oxygen-vacancy–fluorine complex near the interface of an amorphous Al2O3 film on amorphous SiO2, in the amorphous SiO2, 1.7 Å away from interface 1 / HISS (remark: one site in one model; shallow levels aren't counted; includes a wider rearrangement of the stack) / equilibrium charge state for EF = E_VBM of a-Al2O3 1 e / equilibrium defect charge in the n-type limit, EF = EC of amorphous Al2O3 -1 e